DFT results

Nb4Rh4Sn3Sb (niobium rhodium tin antimonide) (P-43m) by GGA-PBEsol (remark: doubtful: two programs disagree under PBEsol) → density of states within about 0.4 eV of the Fermi energy 0.857 states/eV per atom
Sc2MnAgC (P4/mmm), +0.5% uniaxial strain along [001] by HSE → density of states within about 0.4 eV of the Fermi energy 0.421 states/eV per atom, highest spin moment of any atom 3.616 Bohr magnetons, elastic strain energy 0.247 meV per atom, uniaxial stress σ (positive in tension) 0.904 GPa
Ca2MgY3Te3Se3 (Cm) by LDA → density of states within about 0.4 eV of the Fermi energy 0.454 states/eV per atom
Ba3Ti2S6 (barium titanium sulfide) (I4/mmm), +1% biaxial strain in the (001) plane, other dimensions held by r²SCAN → density of states within about 0.4 eV of the Fermi energy 0.551 states/eV per atom, spin polarization ratio near the Fermi energy 72.95 %, highest spin moment of any atom 0.655 Bohr magnetons
ordered Zr0.5Ti0.5O (P321) by LDA → density of states within about 0.4 eV of the Fermi energy 0.245 states/eV per atom
intermetallic Ti3W2Al (P4/mmm) by r²SCAN → density of states within about 0.4 eV of the Fermi energy 0.936 states/eV per atom, maximum zone-centre phonon frequency ω_max of the modelled cell 342.4 cm-1
Mg2CaBN3 (P63/mmc), -1.5% biaxial strain in the (0001) plane by GGA-PBEsol → density of states within about 0.4 eV of the Fermi energy 0.195 states/eV per atom, elastic strain energy 3.835 meV per atom, avg. in-plane stress (+ = tension) -3.002 GPa
1T-PdS2 by r²SCAN+D3(BJ) → density of states within about 0.4 eV of the Fermi energy 0.301 states/eV per atom
ordered V3Sn0.5Ge0.5 (Pm-3) by TM → density of states within about 0.4 eV of the Fermi energy 1.308 states/eV per atom, mixing energy relative to V3Sn and V3Ge in the Pm-3n structure 22.84 meV per atom
Hf4PbGeAs6 (I-42m) by vdW-DF3-opt1 → density of states within about 0.4 eV of the Fermi energy 0.394 states/eV per atom, mixing energy relative to Hf2GeAs3 and Hf2PbAs3 in the P-4m2 structure 20.16 meV per atom
ZrSn3S6Te2 (P3m1) by r²SCAN+D3(BJ)+SOC → density of states within about 0.4 eV of the Fermi energy 0.184 states/eV per atom
Ga3Te2 (gallium telluride) (C2/m) by LDA → density of states within about 0.4 eV of the Fermi energy 0.316 states/eV per atom